Calculated properties

With r2SCAN, we obtain for LiAc2Si2O7 (P-421m) a net magnetization of 0.07 μB per atom.
Calculations on tetragonal K5Au4O8F (P4/m) with r2SCAN yield a crystallographic density D_x of 6.56 g cm⁻³, a formation energy with respect to competing phases of 40 meV atom⁻¹ and an E_coh of 3.40 eV atom⁻¹.
Calculations on Al2ClF5 (Cmcm) with r2SCAN+rVV10 yield a V/N of 15.8 Å3/atom.
Calculations on orthorhombic CoNi4B5 (Cmcm) with r2SCAN yield a crystallographic density D_x of 7.37 g cm⁻³, a formation energy with respect to competing phases of 1 meV atom⁻¹, an E_coh of 5.68 eV atom⁻¹ and a DOS at the Fermi level of 0.32 per eV per atom.
With PBE, we obtain for cubic CsTl2Bi (Fm-3m) a crystallographic density D_x of 8.22 g cm⁻³, a formation energy with respect to competing phases of 51 meV atom⁻¹, an E_coh of 1.96 eV atom⁻¹ and a DOS at the Fermi level of 0.27 per eV per atom.
With r2SCAN+U, we obtain for cubic Cs2CuFeF6 (Fm-3m) a site magnetic moment (max.) of 4.03 Bohr magnetons, a volume magnetization μ_0M of 0.00 T and an energetic preference for ferromagnetism over the lowest-lying alternative ordering of -8.9 meV per magnetic atom.
Calculations on tetragonal Cs2MgI2Cl4 (P4/mmm) with r2SCAN yield a ΔE_f of -1.75 eV atom⁻¹.
With HSE06, we obtain for AgPS3 (C2/m) a theoretical band gap of 2.34 eV.